DFT results

RbAuS2 [Cmcm], (100) surface, 14.2 Å film by HSE06 hybrid DFT → mean nearest-neighbour distance 2.584 Å, distance between the top and bottom atomic planes of the slab 11.49 Å, closest atom–atom distance 2.339 Å
YMo2Si2C [P4/mmm], neutral Y vacancy, 48-atom cell, from the pure elements by SOGGA (remark: doubtful: it includes the strain energy of another functional's geometry) → defect formation energy 5.11 eV
LuCoH3 [Cmcm], neutral Co vacancy, 30-atom cell by HISS → mean density of states in a window of roughly ±0.4 eV centred on E_F 0.061 states/eV per atom, spin polarization around the Fermi energy 39.33 %, cell spin magnetic moment 7 μB, largest atomic spin magnetic moment 1.482 μB
CuAlSeTe [Cc] by WC (remark: doubtful: it includes the strain energy of another functional's geometry) → formation energy -0.39 eV atom⁻¹
Ru2ZnAl3 [P4/mmm], (101) surface, 8.7 Å film by PET-MAD-S 1.6 (machine-learned potential) → surface formation energy 2.47 J m-2
Bi2Sb2S2TeSe3 [Cm] by PET-OMat-S+D3(BJ) (machine-learned potential) → shear modulus (VRH average) 16.97 GPa, modulus of elasticity (Hill average) 43.43 GPa, frequency of the highest optical mode at Γ in the computed cell 237.1 cm^-1, energy relative to the composition-weighted average of BiSbSTe₂ and BiSbSSe₂ in their Cm forms 18.20 meV/atom, Voigt-Reuss-Hill Poisson ratio ν_VRH 0.280
CaC₆ [R3̄m], La dopant on a Ca site, substituted fraction x = 1/8 by r2SCAN+rVV10 (remark: doubtful) → energy of substitution -0.41 eV
Zn₅Hg₃Te₈ [Cm], neutral missing Te atom (site 3 of 6), supercell of 32 atoms by r2SCAN meta-GGA → mean outward displacement of first-shell atoms from the defect site 0.013 Å, maximum atomic displacement in the host lattice 1.457 Å